We ran r²SCAN+rVV10 on Sr$_{2}$Ba$_{3}$CdPb$_{2}$Te$_{8}$ (C2/m) (remark: doubtful: it includes the strain energy of another functional's geometry) and found that its formation energy referenced to the P2/m phases of SrBa$_{2}$PbTe$_{4}$ and SrCd$_{2}$PbTe$_{4}$ is 41.06 meV/atom. We ran PBEsol on SrBaCdPbTe$_{4}$ (P-1) (remark: doubtful: the cell and its end members may not have kept one structure) and found that its formation energy referenced to the P2/m phases of SrBa$_{2}$PbTe$_{4}$ and SrCd$_{2}$PbTe$_{4}$ is 55.52 meV/atom.